First-principles data

amorphous InGaZnO4 quenched at 270 K/ps, In atom (bonded to 6 O; 3.21 Å from the defect) at interstitial H (charge +1; as a hydroxyl; nearest metals In at 2.4 Å, In at 2.6 Å, Zn at 2.8 Å, Zn at 2.8 Å and Ga at 2.8 Å) | HSE06 on r2SCAN geometries (remark: such values missed their lab check, which had only other elements; a learned potential made the glass) | C_Q(¹¹⁵In): 280 MHz